compound & case & functional & remark & log10 of the forward rate constant in s⁻¹ (200 °C) & log10 of the forward rate constant in s⁻¹ (300 °C) & log10 of the forward rate constant in s⁻¹ (400 °C) & log10 of the reaction probability per collision from the gas (300 °C, if the layer doesn't block it) \\
\hline
reaction Ru(Me-amd)2(CO)2* → Ru(CH3NC(CH3)NCH2)(Me-amd)(CO)2* + H* on Ru(0001) precovered with 1.3 Me-amd per nm² & 1.59 nm² cell, Me-amd: N,N'-dimethylacetamidinate & harmonic transition-state theory on optB88-vdW//rev-vdW-DF2 & the same calculation in rev-vdW-DF2 missed its lab check on clean surfaces' barriers; the search may have missed a lower arrangement of the layer; may be too fast, as any rise to the separated fragments isn't counted & 8.6 & 9.4 & 10.0 & 0.0 \\